Computed values

(100) intermetallic MoRu2Ni surface [Imm2], d_slab = 5.4 Å by HSE06 (remark: doubtful: it includes the strain energy of another functional's geometry) => E_surf 2.8 J/m^2